crystal  symmetry  system  theory  density of states within about 0.4 eV of the Fermi level [states/eV per atom]
Ge8SiC  No. 44  Sb-on-Si substitution, 1 in 5  GFN1-xTB (tight binding)  0.173
CoZnSb (cobalt zinc antimonide)  No. 216  neutral Sb self-interstitial, 24-atom cell  LDA  0.634